| Formula | Case | Method | Remark | Result |
|---|---|---|---|---|
| gaseous Y(iPr-fmd)2⁺ | cation of: bis(N,N'-diisopropylformamidinato)yttrium | ωB97M-V//ωB97X-D3(BJ) | - | spin multiplicity of the lowest electronic state 1 |
| the aqueous equilibrium [Cu(H2O)6]²⁺ + C3H3N2⁻ ⇌ [Cu(C3H4N2)(OH)(H2O)3]⁺ + 2 H2O | ligand, in any protonation state: imidazole | PBE0-D3(BJ)/SMD//B3LYP-D4 with 12 explicit outer waters | the same calculation in ωB97M-V/SMD missed its lab check; the method's mean absolute error on like measurements is 2.2 log units | log₁₀ K_bind (25 °C) 16.1 |